rMS-RPBEl gives TiPt6Pd (space group P4/mmm) a density of electronic states g(E) within roughly 0.2 eV on either side of the Fermi level of 0.890 states/eV per atom.